First-principles data

formula	system	functional	remark	result
hydroxylated m-HfO$_2$($\bar{1}$11) surface (OH coverage: 2.3 nm⁻² terminal, 2.3 nm⁻² bridging)	band of the symmetric Mo-O stretch of O bonded to Hf and Mo (one mode per cell) at the reacting site before the step O-H* + O-MoO2Cl* → (O)2MoO2* + HCl (earlier: MoO2Cl2 binds at O-H and loses Cl as HCl), 1.3 nm² cell	PBEsol	other bonds also changed, which the equation doesn't show	mean length of the bonds involved in the stretch 1.763 Å
Ir(111), with a quarter layer of O in fcc hollows (2×2)	band of the antisymmetric C-H stretch of CH2 bonded to C and Ir (one mode per cell) at the reacting site after the step Ru(EtCp)2 → C14H17Ru* + H* (Ru(EtCp)2 dissociates at a C-H bond of an ethyl's CH3), 1.0 nm² cell	PBEsol	the product may have lower forms	mean length of the bonds involved in the stretch 1.105 Å
β-Si3N4(10-10) with 4.5 NH2 and 4.5 NH per nm²	band of the antisymmetric N-H stretch of hydrogen-bonded NH2 bonded to Si (2 modes per cell) at the reacting site before the step N-H* + SiMe3(NMe2) → N-SiMe3* + HNMe2, 1.3 nm² cell	r2SCAN+rVV10	-	mean length of the bonds involved in the stretch 1.015 Å; Cartesian interatomic force constant along the bond 40.3 eV/Å²
amorphous InGaZnO$_4$ surface model (OH coverage = 6.9 nm⁻²)	band of the Ga-O stretch of OH bonded to Ga (one mode per cell) at the reacting site before the step O-H* + O-SiMe2(NMe2)* → (O)2SiMe2* + HNMe2 (earlier: SiMe2(NMe2)2 binds at O-H and loses NMe2 as HNMe2), 1.2 nm² cell	r2SCAN+rVV10	one small patch, and a learned potential made the glass	mean length of the bonds involved in the stretch 1.828 Å; Cartesian interatomic force constant along the bond 16.1 eV/Å²